Computed values

Compound; System; Functional; Remark; Result
atomic Cl adsorbed on bare Si0.5Ge0.5(100), with buckled dimers (p(2×2)); θ = 0.82 nm⁻²; ωB97M-V//r²SCAN+rVV10; "the same calculation in r2SCAN+rVV10 missed its lab check; one random arrangement of the alloy"; "Ead (negative values indicate attraction to the surface) -3.85 eV; E(adsorbate/surface) − E(surface) − ½E(Cl2) -2.60 eV"
OH-terminated amorphous HfO2 (6.7 OH nm⁻²); "reaction HfCl4 → HfCl3* + Cl* at a full inhibitor layer of aniline (bound by aniline + OH* → C6H6N* + H2O; 4.2 per nm²), A = 1.19 nm² per cell"; rev-vdW-DF2//r²SCAN+rVV10; "not checked against measurements; an unconfirmed saddle; one patch of a glass that a learned potential made; other bonds change too"; "energy of the transition state with respect to the separated reactants 1.56 eV; activation energy Ea referenced to the adsorbed state 2.00 eV; inhibitor-induced shift in transition-state energy (inhibited minus uninhibited surface, each at its best site) 3.32 eV"